Task: estimate the RPBE result for a Ti dopant on a Co site in CoSi [P2_13] (remark: it's magnetic in only some functionals).
Answer: μ_Ti of the defect atom (local, > 0 if aligned with the cell moment) 0.00 μB

Task: estimate the PBEsol result for a Ti dopant on a Si site in ZrSi2 [Cmcm] (Si 4c site with nearest-neighbor Si at 2.60 Å) (remark: it's magnetic in only some functionals).
Answer: μ_Ti of the defect atom (local, > 0 if aligned with the cell moment) 0.00 μB